Simulation summary

Formula & Symmetry & Functional & Electron mass (at 6° from c) [m_e] & Electron mass (along b) [m_e] & Electron mass (at 6° from the normal to the bc plane) [m_e] \\
\hline
Cs3Ge2BO7 & C2/c & r2SCAN & 0.41 & 0.45 & 0.46 \\